Q: What does rev-vdW-DF2 with HSE06 band edges give for the La<sub>In</sub> defect in ordered In<sub>0.5</sub>Al<sub>0.5</sub>P (space group P-4m2, No. 115) (atoms exchanged with reservoirs of the pure elements) (remark: not checked against measurements)?
A: The formation energy (E<sub>F</sub> = E<sub>g</sub>/2) is -0.47 eV and the equilibrium charge state for a mid-gap Fermi level is 0.00 e.

Q: What does r²SCAN+rVV10 with HSE06 band edges give for the K<sub>i</sub> defect in zinc-blende CdTe (atoms exchanged with reservoirs of the pure elements) (remark: a lower state may be missing; not checked against measurements)?
A: The formation energy (E<sub>F</sub> = E<sub>g</sub>/2) is -0.73 eV and the equilibrium charge state for a mid-gap Fermi level is 1 e.

Task: estimate the HSE06 result for the C<sub>Sb</sub> defect in ordered AlSb<sub>0.125</sub>As<sub>0.875</sub> (space group F-43m, No. 216) (ordered compound, μ<sub>i</sub> set to the pure elements) (remark: not checked against measurements).
Answer: formation energy (E<sub>F</sub> = E<sub>g</sub>/2) 0.92 eV, equilibrium charge state for a mid-gap Fermi level -1 e and E<sub>form</sub> at the VBM (q = -1) 1.75 eV

Task: estimate the r²SCAN with HSE06 band edges result for Ru on La's site in rhombohedral LaAlO3 (space group R-3c) (with the pure elements as reservoirs) (remark: not checked against measurements).
Answer: formation energy (E<sub>F</sub> = E<sub>g</sub>/2) 10.12 eV and equilibrium charge state for a mid-gap Fermi level 0.00 e